Calculated properties

PET-OMat-S (machine-learned potential) gives MgSiTe4Tl2 (I-42m) (uniaxial [100] strain of -3%) a total energy per atom referenced to zero strain of 2.134 meV atom⁻¹ and an axial stress under uniaxial loading (tensile positive) of -0.710 GPa.
PET-OMAD-S (machine-learned potential) gives Zr2VB4 (Immm) (on the lattice of Ta2VB4) a lowest zone-center optical phonon frequency (negative if imaginary) of 202.6 cm^-1.